CCSD(T)//ωB97X-D3(BJ) gives gaseous HfCl2Br2 (name: dibromodichlorohafnium) (remark: not checked against measurements) a vertical ionization energy of 11.10 eV, an IP_ad of 10.65 eV, a vertical first electron affinity of 0.62 eV, an adiabatic electron affinity of 1.22 eV and a vertical detachment energy of the anion of 2.18 eV.
B2GP-PLYP-D3(BJ)//ωB97X-D3(BJ) predicts that gaseous TiF(OH) (name: fluoro(hydroxo)titanium) (remark: not checked against measurements) has a vertical ionization energy of 7.47 eV and an IP_ad of 7.30 eV.
r²SCAN-D4//ωB97X-D3(BJ) predicts that gaseous BMe(NEt2) (name: (diethylamido)(methyl)boron) (remark: not checked against measurements) has a vertical ionization energy of 6.94 eV and an IP_ad of 5.51 eV.
CCSD(T)//ωB97X-D3(BJ) predicts that gaseous GeCl2 (name: germanium dichloride) has a vertical ionization energy of 10.53 eV.
r²SCAN-D4//ωB97X-D3(BJ) predicts that gaseous Ta(NtBu)(OH)2 (name: (tert-butylimido)dihydroxotantalum) (remark: not checked against measurements) has a vertical ionization energy of 7.47 eV, an IP_ad of 6.84 eV, a vertical first electron affinity of 0.62 eV, an adiabatic electron affinity of 0.73 eV and a vertical detachment energy of the anion of 0.79 eV.
PBE0-D3(BJ)//ωB97X-D3(BJ) predicts that gaseous Rh(acac) (name: (acetylacetonato)rhodium) (remark: not checked against measurements; a ground state's spin is unsure) has a vertical ionization energy of 6.96 eV, an IP_ad of 6.83 eV, a vertical first electron affinity of 0.50 eV, an adiabatic electron affinity of 0.63 eV and a vertical detachment energy of the anion of 0.72 eV.
PBE0-D3(BJ)//ωB97X-D3(BJ) gives gaseous IrMe(CO) (name: carbonyl(methyl)iridium) (remark: not checked against measurements) a vertical ionization energy of 7.97 eV, an IP_ad of 7.93 eV, a vertical first electron affinity of 0.83 eV and a vertical detachment energy of the anion of 2.58 eV.
PBE0-D3(BJ)//ωB97X-D3(BJ) gives gaseous HfH2Cl2 (name: dichlorodihydridohafnium) (remark: not checked against measurements) a vertical ionization energy of 10.96 eV, an IE_ad (rearranged cation structure) of 9.03 eV, a vertical first electron affinity of 0.69 eV, an adiabatic electron affinity of 0.89 eV and a vertical detachment energy of the anion of 1.48 eV.
PBE0-D3(BJ)//ωB97X-D3(BJ) predicts that gaseous AlH(NMe3) (name: hydrido(trimethylamine)aluminium) (remark: not checked against measurements) has a vertical ionization energy of 6.43 eV and an IP_ad of 6.11 eV.
r²SCAN-D4//ωB97X-D3(BJ) predicts that gaseous V(OMe) (name: methoxovanadium) (remark: not checked against measurements) has a vertical ionization energy of 6.78 eV, an IP_ad of 6.50 eV, a vertical first electron affinity of 0.45 eV, an adiabatic electron affinity of 0.47 eV and a vertical detachment energy of the anion of 0.51 eV.
r²SCAN-D4//ωB97X-D3(BJ) gives gaseous SiH3I (name: iodosilane) (remark: this method's mean absolute error is over its lab check's limit) a vertical ionization energy of 9.68 eV.
ωB97M-V//ωB97X-D3(BJ) predicts that gaseous GeMe3(acac) (name: (acetylacetonato)trimethylgermane) (remark: not checked against measurements) has a vertical ionization energy of 8.45 eV and an adiabatic ionization energy (cation is a weakly bound complex of fragments) of 7.50 eV.
r²SCAN-D4//ωB97X-D3(BJ) predicts that gaseous C2N2 (name: cyanogen) (remark: this method's mean absolute error is over its lab check's limit) has a vertical ionization energy of 13.17 eV and an adiabatic electron affinity of 0.68 eV.
PBE0-D3(BJ)//ωB97X-D3(BJ) predicts that gaseous TiF4(thf) (name: tetrafluoro(tetrahydrofuran)titanium) (remark: not checked against measurements) has a vertical ionization energy of 10.96 eV, an adiabatic ionization energy (cation is a weakly bound complex of fragments) of 9.51 eV, a vertical first electron affinity of 0.29 eV, an adiabatic electron affinity of 1.11 eV and a vertical detachment energy of the anion of 2.12 eV.
r²SCAN-D4//ωB97X-D3(BJ) gives gaseous PtF4 (name: platinum tetrafluoride) (remark: not checked against measurements) a vertical ionization energy of 12.11 eV, an IP_ad of 12.04 eV, a vertical first electron affinity of 4.42 eV, an adiabatic electron affinity of 4.74 eV and a vertical detachment energy of the anion of 4.82 eV.
r²SCAN-D4//ωB97X-D3(BJ) gives gaseous CuO (name: copper monoxide) (remark: not checked against measurements) a vertical ionization energy of 9.29 eV, an adiabatic electron affinity of 1.75 eV and a vertical detachment energy of the anion of 1.70 eV.
ωB97M-V//ωB97X-D3(BJ) gives gaseous Ru(Me-amd)2 (name: bis(N,N'-dimethylacetamidinato)ruthenium) (remark: not checked against measurements) a vertical ionization energy of 6.35 eV.
ωB97M-V//ωB97X-D3(BJ) gives gaseous SiCpCl (name: chloro(cyclopentadienyl)silicon) (remark: not checked against measurements) a vertical ionization energy of 9.03 eV, an IP_ad of 8.10 eV, an adiabatic electron affinity (rearranged anion) of 0.40 eV and a vertical electron detachment energy of the rearranged anion of 1.18 eV.
CCSD(T)//ωB97X-D3(BJ) predicts that gaseous GaH3(OMe2) (name: (dimethyl ether)trihydridogallium) (remark: not checked against measurements) has a vertical ionization energy of 10.11 eV and an IP_ad of 8.96 eV.
CCSD(T)//ωB97X-D3(BJ) predicts that gaseous CuMe (name: methylcopper) (remark: not checked against measurements) has a vertical ionization energy of 8.82 eV, an IP_ad of 8.65 eV, a vertical first electron affinity of 0.36 eV, an adiabatic electron affinity of 0.39 eV and a vertical detachment energy of the anion of 0.43 eV.
r²SCAN-D4//ωB97X-D3(BJ) predicts that gaseous Rh(CO)(PMe3) (name: carbonyl(trimethylphosphine)rhodium) (remark: not checked against measurements) has a vertical ionization energy of 6.71 eV, an IP_ad of 5.95 eV, a vertical first electron affinity of 0.86 eV, an adiabatic electron affinity of 1.33 eV and a vertical detachment energy of the anion of 1.71 eV.
CCSD(T)//ωB97X-D3(BJ) gives gaseous HNEt2 (name: diethylamine) a vertical ionization energy of 8.78 eV and an IP_ad of 8.06 eV.
CCSD(T)//ωB97X-D3(BJ) predicts that gaseous Ru(C2H4)(CO) (name: carbonyl(ethylene)ruthenium) (remark: not checked against measurements; a ground state's spin is unsure) has a vertical ionization energy of 7.20 eV, an IP_ad of 7.12 eV, a vertical first electron affinity of 0.70 eV and an adiabatic electron affinity of 1.17 eV.
r²SCAN-D4//ωB97X-D3(BJ) predicts that gaseous Hf(OMe)4(PH3) (name: tetramethoxo(phosphine)hafnium) (remark: not checked against measurements) has a vertical ionization energy of 8.24 eV and an IE_ad (rearranged cation structure) of 7.49 eV.
CCSD(T)//ωB97X-D3(BJ) predicts that gaseous ScH(OMe)2 (name: hydridodimethoxoscandium) (remark: not checked against measurements) has a vertical ionization energy of 9.34 eV, an IP_ad of 8.69 eV, a vertical first electron affinity of 0.12 eV, an adiabatic electron affinity of 0.38 eV and a vertical detachment energy of the anion of 0.58 eV.
CCSD(T)//ωB97X-D3(BJ) gives gaseous SnFBr (name: bromofluorotin) (remark: not checked against measurements) a vertical ionization energy of 10.31 eV, an IP_ad of 10.16 eV, a vertical first electron affinity of 1.23 eV, an adiabatic electron affinity of 1.42 eV and a vertical detachment energy of the anion of 1.56 eV.
r²SCAN-D4//ωB97X-D3(BJ) predicts that gaseous CHBr2 (name: dibromomethyl radical) (remark: not checked against measurements) has a vertical ionization energy of 8.33 eV, a vertical first electron affinity of 0.39 eV, an adiabatic electron affinity of 1.55 eV and a vertical detachment energy of the anion of 2.49 eV.
B2GP-PLYP-D3(BJ)//ωB97X-D3(BJ) predicts that gaseous Ga(dmae) (name: (2-dimethylaminoethoxo)gallium) (remark: not checked against measurements) has a vertical ionization energy of 7.85 eV and an IP_ad of 7.46 eV.
r²SCAN-D4//ωB97X-D3(BJ) gives gaseous CaI2 (name: calcium diiodide) (remark: not checked against measurements) a vertical ionization energy of 8.63 eV, an IE_ad (rearranged cation structure) of 8.35 eV and an adiabatic electron affinity of 1.28 eV.
B2GP-PLYP-D3(BJ)//ωB97X-D3(BJ) predicts that gaseous Ge(OH)(OtBu) (name: (tert-butoxo)(hydroxo)germanium) (remark: not checked against measurements) has a vertical ionization energy of 9.42 eV, an IP_ad of 8.94 eV, an adiabatic electron affinity of 0.10 eV and a vertical detachment energy of the anion of 0.53 eV.
r²SCAN-D4//ωB97X-D3(BJ) gives gaseous H2O2 (name: hydrogen peroxide) (remark: this method's mean absolute error is over its lab check's limit) a vertical ionization energy of 11.30 eV.
ωB97M-V//ωB97X-D3(BJ) predicts that gaseous NEtMe2 (name: ethyldimethylamine) has a vertical ionization energy of 8.35 eV and an IP_ad of 7.60 eV.